Ba2SiSe2S2 in P2_1/m; r2SCAN+rVV10; Bader volume averaged over Ba sites 26.9 Å³; Bader volume averaged over Si sites 6.7 Å³; Bader volume averaged over Se sites 38.3 Å³; Bader volume averaged over S sites 30.6 Å³
La5Zn2Sb in I4/mcm; DFT (r2SCAN); Bader volume averaged over La sites 28.7 Å³; Bader volume averaged over Zn sites 30.2 Å³; Bader volume averaged over Sb sites 42.6 Å³
Ba2Pd17 in R-3m; DFT (r2SCAN); Bader volume averaged over Ba sites 23.0 Å³; Bader volume averaged over Pd sites 17.0 Å³
HfAg2Zn9 in R-3m; DFT (r2SCAN); Bader volume averaged over Hf sites 16.8 Å³; Bader volume averaged over Ag sites 18.9 Å³; Bader volume averaged over Zn sites 14.1 Å³
LaTe2O5Br in I4/mmm; r2SCAN+rVV10; Bader volume averaged over La sites 16.7 Å³; Bader volume averaged over Te sites 16.1 Å³; Bader volume averaged over Br sites 30.9 Å³; Bader volume averaged over O sites 11.5 Å³
C5H7ClN2O3S in P2_1/c; r2SCAN+rVV10; Bader volume averaged over C sites 10.2 Å³; Bader volume averaged over H sites 4.0 Å³; Bader volume averaged over O sites 17.6 Å³; Bader volume averaged over N sites 15.9 Å³; Bader volume averaged over S sites 5.0 Å³; Bader volume averaged over Cl sites 29.6 Å³
MnRhSn in P6_3/mmc; DFT (r2SCAN); Bader volume averaged over Mn sites 12.4 Å³; Bader volume averaged over Rh sites 19.4 Å³; Bader volume averaged over Sn sites 18.0 Å³
Y2MnIr3Ge4 in P-4m2; DFT (r2SCAN); Bader volume averaged over Y sites 15.3 Å³; Bader volume averaged over Mn sites 13.1 Å³; Bader volume averaged over Ir sites 23.6 Å³; Bader volume averaged over Ge sites 16.1 Å³
CsCuFe2I8 in C2/m; r2SCAN+U+rVV10; Bader volume averaged over Cs sites 41.2 Å³; Bader volume averaged over Cu sites 13.9 Å³; Bader volume averaged over Fe sites 14.4 Å³; Bader volume averaged over I sites 47.5 Å³
C10H16I2N2O2 in P21/c; r2SCAN+rVV10; Bader volume averaged over C sites 11.0 Å³; Bader volume averaged over H sites 3.9 Å³; Bader volume averaged over O sites 17.5 Å³; Bader volume averaged over N sites 13.0 Å³; Bader volume averaged over I sites 51.9 Å³
RbZrCl5 in C2/c; r2SCAN+rVV10; Bader volume averaged over Rb sites 28.8 Å³; Bader volume averaged over Zr sites 11.8 Å³; Bader volume averaged over Cl sites 32.3 Å³
C12H10Cl2N4Zn in C2/c; r2SCAN+rVV10; Bader volume averaged over Zn sites 12.3 Å³; Bader volume averaged over C sites 10.3 Å³; Bader volume averaged over N sites 13.2 Å³; Bader volume averaged over H sites 5.7 Å³; Bader volume averaged over Cl sites 36.2 Å³
ScZnGaSi in Pmmm; DFT (r2SCAN); Bader volume averaged over Sc sites 10.7 Å³; Bader volume averaged over Zn sites 15.3 Å³; Bader volume averaged over Ga sites 17.6 Å³; Bader volume averaged over Si sites 20.4 Å³
YIn4Cl7 in C2/m; r2SCAN+rVV10; Bader volume averaged over Y sites 13.7 Å³; Bader volume averaged over In sites 30.3 Å³; Bader volume averaged over Cl sites 31.2 Å³
C12H8Cl2N2O5 in P-1; r2SCAN+rVV10; Bader volume averaged over C sites 9.3 Å³; Bader volume averaged over H sites 4.7 Å³; Bader volume averaged over O sites 15.8 Å³; Bader volume averaged over N sites 10.6 Å³; Bader volume averaged over Cl sites 28.1 Å³
InVF2 in R-3m; r2SCAN+U+rVV10; Bader volume averaged over In sites 34.0 Å³; Bader volume averaged over V sites 11.0 Å³; Bader volume averaged over F sites 14.3 Å³
BiIn2SbTe4 in P2/m; r2SCAN+rVV10; Bader volume averaged over Bi sites 27.9 Å³; Bader volume averaged over In sites 26.0 Å³; Bader volume averaged over Sb sites 27.1 Å³; Bader volume averaged over Te sites 37.3 Å³
KNa2YBr6 in R3; r2SCAN+rVV10; Bader volume averaged over K sites 21.7 Å³; Bader volume averaged over Na sites 9.7 Å³; Bader volume averaged over Y sites 14.9 Å³; Bader volume averaged over Br sites 43.3 Å³
WPd6Pt2 in C2/m; DFT (r2SCAN); Bader volume averaged over W sites 13.0 Å³; Bader volume averaged over Pd sites 14.7 Å³; Bader volume averaged over Pt sites 16.8 Å³
Ti4CO in I4_1md; DFT (r2SCAN); Bader volume averaged over Ti sites 12.8 Å³; Bader volume averaged over C sites 14.5 Å³; Bader volume averaged over O sites 9.9 Å³
MnGeTeO6 in P312; r2SCAN+U; Bader volume averaged over Mn sites 10.5 Å³; Bader volume averaged over Ge sites 6.1 Å³; Bader volume averaged over Te sites 8.5 Å³; Bader volume averaged over O sites 12.9 Å³
Cs3Tl(SO4)2 in P-3m1; DFT (r2SCAN); Bader volume averaged over Cs sites 35.3 Å³; Bader volume averaged over Tl sites 27.6 Å³; Bader volume averaged over S sites 3.6 Å³; Bader volume averaged over O sites 17.4 Å³
C18H15ClO4 in P2_1; r2SCAN+rVV10; Bader volume averaged over C sites 9.8 Å³; Bader volume averaged over H sites 6.5 Å³; Bader volume averaged over O sites 15.6 Å³; Bader volume averaged over Cl sites 31.7 Å³
NiPtCu in Imm2; DFT (r2SCAN); Bader volume averaged over Ni sites 10.6 Å³; Bader volume averaged over Pt sites 17.0 Å³; Bader volume averaged over Cu sites 10.5 Å³